Computed values

Task: estimate the r2SCAN+rVV10 result for a (111) slab of Ba2SbH (space group P4/nmm).
Answer: surface energy per unit area 0.59 J m⁻²

Task: estimate the r²SCAN result for CaAl4 (space group Imma).
Answer: calculated energy gap 0.00 eV